{"compound": "Ni6TaHf", "space_group": "P-6m2, #187", "method": "r2SCAN meta-GGA", "states at Fermi level with spin-orbit coupling [per eV per atom]": 0.40, "cohesive energy with spin-orbit coupling [eV/atom]": 5.53}
{"compound": "Pt5Pd5Fe2", "space_group": "C2/m, #12", "method": "r2SCAN meta-GGA", "states at Fermi level with spin-orbit coupling [per eV per atom]": 0.76}
{"compound": "Al4Rh5Ta", "space_group": "P4/mmm, #123", "method": "r2SCAN meta-GGA", "states at Fermi level with spin-orbit coupling [per eV per atom]": 0.26, "cohesive energy with spin-orbit coupling [eV/atom]": 5.86}
{"compound": "La4Pb2I3", "space_group": "P-3m1, #164", "method": "r²SCAN+rVV10", "states at Fermi level with spin-orbit coupling [per eV per atom]": 0.30}
{"compound": "Ga2IrZr2", "space_group": "P4/mnc, #128", "method": "r2SCAN meta-GGA", "states at Fermi level with spin-orbit coupling [per eV per atom]": 0.17}
{"compound": "Nb2PtCu", "space_group": "P4/mmm", "method": "r2SCAN meta-GGA", "states at Fermi level with spin-orbit coupling [per eV per atom]": 0.65, "cohesive energy with spin-orbit coupling [eV/atom]": 5.77}
{"compound": "La4Te3S", "space_group": "R-3m", "method": "r²SCAN+rVV10", "states at Fermi level with spin-orbit coupling [per eV per atom]": 0.55}
{"compound": "Pt8Ta", "space_group": "I4/mmm, #139", "method": "r2SCAN meta-GGA", "states at Fermi level with spin-orbit coupling [per eV per atom]": 0.84, "cohesive energy with spin-orbit coupling [eV/atom]": 5.83}
{"compound": "AuCu2Ca6", "space_group": "Immm, #71", "method": "r2SCAN meta-GGA", "states at Fermi level with spin-orbit coupling [per eV per atom]": 0.80}
{"compound": "GaPt2", "space_group": "Pnma, #62", "method": "r2SCAN meta-GGA", "states at Fermi level with spin-orbit coupling [per eV per atom]": 0.40}
{"compound": "Cu3Pt4Sb", "space_group": "I4/mmm, #139", "method": "r2SCAN meta-GGA", "states at Fermi level with spin-orbit coupling [per eV per atom]": 0.31}
{"compound": "Sn2Pd7Ba3", "space_group": "R-3m, #166", "method": "r2SCAN meta-GGA", "states at Fermi level with spin-orbit coupling [per eV per atom]": 0.39}
{"compound": "HfZr2Ru5B2", "space_group": "P4/mbm", "method": "r2SCAN meta-GGA", "states at Fermi level with spin-orbit coupling [per eV per atom]": 0.54, "cohesive energy with spin-orbit coupling [eV/atom]": 6.72}
{"compound": "Al6IrSi2", "space_group": "P-62m, #189", "method": "r2SCAN meta-GGA", "states at Fermi level with spin-orbit coupling [per eV per atom]": 0.18, "cohesive energy with spin-orbit coupling [eV/atom]": 4.40}
{"compound": "Fe4TaHf", "space_group": "F-43m, #216", "method": "r2SCAN meta-GGA", "states at Fermi level with spin-orbit coupling [per eV per atom]": 0.60, "cohesive energy with spin-orbit coupling [eV/atom]": 5.49}
{"compound": "BiZrHf", "space_group": "I4mm, #107", "method": "r2SCAN meta-GGA", "states at Fermi level with spin-orbit coupling [per eV per atom]": 0.60}
{"compound": "CuHfY", "space_group": "I4/mmm, #139", "method": "r2SCAN meta-GGA", "states at Fermi level with spin-orbit coupling [per eV per atom]": 0.38, "cohesive energy with spin-orbit coupling [eV/atom]": 4.76}
{"compound": "Cu2YRbSb2", "space_group": "P-3m1, #164", "method": "r²SCAN+rVV10", "states at Fermi level with spin-orbit coupling [per eV per atom]": 0.18}
{"compound": "Sn2InGeTe4", "space_group": "P2/m, #10", "method": "r²SCAN+rVV10", "states at Fermi level with spin-orbit coupling [per eV per atom]": 0.37}
{"compound": "Ca2RhPt3Sb4", "space_group": "P-4m2", "method": "r2SCAN meta-GGA", "states at Fermi level with spin-orbit coupling [per eV per atom]": 0.58}
{"compound": "ZnNi5Te", "space_group": "P4/mmm, #123", "method": "r2SCAN meta-GGA", "states at Fermi level with spin-orbit coupling [per eV per atom]": 0.38}
{"compound": "Hf3Zr2Sb2", "space_group": "C2/m", "method": "r2SCAN meta-GGA", "states at Fermi level with spin-orbit coupling [per eV per atom]": 0.75}
{"compound": "WPd5Pt6", "space_group": "Immm", "method": "r2SCAN meta-GGA", "states at Fermi level with spin-orbit coupling [per eV per atom]": 1.03}
{"compound": "Sn3Pd4Mg", "space_group": "I4/mmm, #139", "method": "r2SCAN meta-GGA", "states at Fermi level with spin-orbit coupling [per eV per atom]": 0.34}
{"compound": "ZnIrNiTa", "space_group": "F-43m, #216", "method": "r2SCAN meta-GGA", "states at Fermi level with spin-orbit coupling [per eV per atom]": 0.09, "cohesive energy with spin-orbit coupling [eV/atom]": 5.41}
{"compound": "GaTaPd2", "space_group": "P4/mmm, #123", "method": "r2SCAN meta-GGA", "states at Fermi level with spin-orbit coupling [per eV per atom]": 0.56}
{"compound": "ScSnH", "space_group": "P-6m2", "method": "r2SCAN meta-GGA", "states at Fermi level with spin-orbit coupling [per eV per atom]": 0.22}
{"compound": "Al5Zn2Ta", "space_group": "C2/m, #12", "method": "r2SCAN meta-GGA", "states at Fermi level with spin-orbit coupling [per eV per atom]": 0.37, "cohesive energy with spin-orbit coupling [eV/atom]": 3.64}
{"compound": "Sn6NiDy2", "space_group": "Cmmm, #65", "method": "r2SCAN meta-GGA", "states at Fermi level with spin-orbit coupling [per eV per atom]": 0.32}
{"compound": "Zn3Cu2Ta", "space_group": "P4/mmm, #123", "method": "r2SCAN meta-GGA", "states at Fermi level with spin-orbit coupling [per eV per atom]": 0.33, "cohesive energy with spin-orbit coupling [eV/atom]": 3.37}
{"compound": "MnMo5W6", "space_group": "P-1, #2", "method": "r2SCAN meta-GGA", "states at Fermi level with spin-orbit coupling [per eV per atom]": 0.50}
{"compound": "Pt3PdCaB", "space_group": "P6/mmm, #191", "method": "r2SCAN meta-GGA", "states at Fermi level with spin-orbit coupling [per eV per atom]": 0.39}